Computed values

| Formula | System | Method | Remark | Result |
|---|---|---|---|---|
| N at the Σ5 (001) twist boundary in face-centred cubic Rh | most stable interstitial site, solute coverage of 1 atom per 0.72 nm² | DFT (r2SCAN) | this method missed its lab check | segregation energy from an interstitial site in bulk Rh (negative if bound) -0.83 eV |
| O at the coincidence-site interface formed by joining Rh(111) to Ti(0001) | 1.00 nm² of interface per solute atom, supercell with 16:13 surface cells, rotation angle 13.9°, in-plane strains in Ti of 1.6% and 1.6% | DFT (r2SCAN) | not checked against measurements; an idealized interface, with no sites tried inside the Ti; a lower structure may exist | segregation energy from an interstitial site in bulk Rh (negative if bound) (most stable site) -5.73 eV |
| O at the Rh/TaN coincidence phase boundary, (111) plane of Rh against the Ta-terminated (0001) plane of WC-type TaN | most stable interstitial site, 1.00 nm² per solute atom, 16:13 coincidence of surface unit cells, 13.9° in-plane rotation, strain in TaN of 1.5% and 1.5% | DFT (r2SCAN) | not checked against measurements; an idealized interface, with no sites tried inside the TaN | segregation energy from an interstitial site in bulk Rh (negative if bound) -3.69 eV |